Calculated properties

trigonal HfPt2Se5Te (P3m1, trigonal), -1.5% biaxial strain parallel to (0001) by r²SCAN (remark: doubtful: the average over energy may be far from the value at the Fermi level itself, and can even change the other way) -> density of states within about 0.2 eV of the Fermi energy 0.103 states/eV per atom
tetragonal In3GaAs4 (I4/mmm, tetragonal) by LDA -> density of states within about 0.2 eV of the Fermi energy 0.556 states/eV per atom
SnPbGe2 (Pmc21) by PBEsol+D3(BJ) -> density of states within about 0.2 eV of the Fermi energy 0.100 states/eV per atom
tetragonal Ti3FeRh2 (P4/mmm, tetragonal) by TPSS -> density of states within about 0.2 eV of the Fermi energy 0.909 states/eV per atom
tetragonal FeIr4Cd3 (P4/mmm, tetragonal) by WC -> density of states within about 0.2 eV of the Fermi energy 0.808 states/eV per atom, degree of spin polarisation around EF 22.37 %, largest atomic spin magnetic moment 3.107 Bohr magnetons
monoclinic Hf5Ir (C2/m, monoclinic) by r2SCAN+D3(BJ)-ATM+SOC -> density of states within about 0.2 eV of the Fermi energy 1.013 states/eV per atom
LaYAg3Zn (Cm) by MGGAC -> density of states within about 0.2 eV of the Fermi energy 0.699 states/eV per atom
orthorhombic IrMoO5 (Amm2, orthorhombic), external pressure of 6 GPa by GGA-PBEsol -> density of states within about 0.2 eV of the Fermi energy 0.251 states/eV per atom